monoclinic Mg1 Se3 Si1 Te1 Tl2 (Cm)
functional: PBEsol
bulk modulus: 27 GPa

monoclinic As1 Ga6 P5 (C2)
functional: PBEsol
bulk modulus: 82 GPa

rhombohedral Co2 Ni2 Pd1 (R3̄m)
functional: EAM (force field)
bulk modulus: 163 GPa

orthorhombic Co6 Nb1 Ti5 (Immm)
functional: PBEsol
bulk modulus: 200 GPa

zinc-blende CdSe (F-43m)
functional: AFQMC
bulk modulus: 58 GPa
measured: CdSe (P63mc): bulk modulus = 55 GPa

orthorhombic Al5 As3 In1 P2 Sb1 (Pmm2)
functional: r2SCAN
bulk modulus: 73 GPa

tetragonal Ag1 Pd1 Sc1 (I4mm)
functional: PET-OMat-S (machine-learned potential)
bulk modulus: 98 GPa

RuIr2Co (I-4m2)
functional: PBEsol
bulk modulus: 351 GPa

hexagonal Cu4 Ge2 Ti3 (P6̄2m)
functional: PBEsol
bulk modulus: 156 GPa

tetragonal Ca4 Ge1 Se4 Te1 (I4/m)
functional: PET-OMAD-S (machine-learned potential)
bulk modulus: 49 GPa

triclinic C₁₆N₈H₄₈Br₃Cl (P1)
functional: r2SCAN
bulk modulus: 11 GPa

cubic Lu4 S1 Se3 (Pm3̄m)
functional: SOGGA
bulk modulus: 100 GPa

triclinic Ga2 Hg1 Se2 Te2 (P1)
functional: r2SCAN
bulk modulus: 34 GPa

tetragonal Ge1 La1 Mn2 Si1 (I4mm)
functional: SevenNet-0 (machine-learned potential)
bulk modulus: 95 GPa

monoclinic Al1 Co8 In5 Mn2 (P2/m)
functional: SevenNet-0 (machine-learned potential)
bulk modulus: 144 GPa

tetragonal Cr1 Ir5 (P4/mmm)
functional: PET-OMat-S (machine-learned potential)
bulk modulus: 313 GPa

cubic Al2 Cu1 Ru1 (Fm3̄m)
functional: PBEsol
bulk modulus: 175 GPa

FeAs4 (C2/m)
functional: SevenNet-l3i5 (machine-learned potential)
bulk modulus: 124 GPa

orthorhombic Al2 La1 Rh1 (Cmcm)
functional: MACE-MPA-0 (machine-learned potential)
bulk modulus: 71 GPa

orthorhombic Ag1 Al1 Ga1 Pt3 (Pmc2₁)
functional: SevenNet-l3i5 (machine-learned potential)
bulk modulus: 167 GPa

SrZn2P2 (I4/mmm)
functional: SevenNet-0 (machine-learned potential)
bulk modulus: 51 GPa

Ba2AuO2Cl (R-3m)
functional: PBEsol
bulk modulus: 47 GPa

monoclinic Bi1 In1 Te2 (Cm)
functional: MACE-MPA-0 (machine-learned potential)
bulk modulus: 26 GPa

monoclinic Au3 In1 Pd3 Sb1 (Pm)
functional: MACE-MPA-0 (machine-learned potential)
bulk modulus: 111 GPa

orthorhombic Al2 As4 Ga1 In2 Sb1 (Imm2)
functional: PET-OMat-S+D3(BJ) (machine-learned potential)
bulk modulus: 60 GPa

tetragonal Cu1 Ga2 Li1 Se4 (I4̄2m)
functional: PET-MAD-S 1.6 (machine-learned potential)
bulk modulus: 52 GPa

Li2MgCoF6 (R3)
functional: CAM-B3LYP
bulk modulus: 82 GPa

trigonal Al1 V1 W1 (P3m1)
functional: MACE-MPA-0 (machine-learned potential)
bulk modulus: 218 GPa

tetragonal C2 Mo2 Ta1 (P4/mbm)
functional: PBEsol
bulk modulus: 325 GPa

monoclinic As3 Ge2 Sb1 Zn2 (C2)
functional: PBEsol
bulk modulus: 63 GPa

cubic Ba1 Cr1 Nb1 O6 Sr1 (F4̄3m)
functional: PBEsol
remark: not the ground state
bulk modulus: 178 GPa

monoclinic Ba2 Cl1 N2 (C2/c)
functional: PET-MAD-S 1.6 (machine-learned potential)
bulk modulus: 38 GPa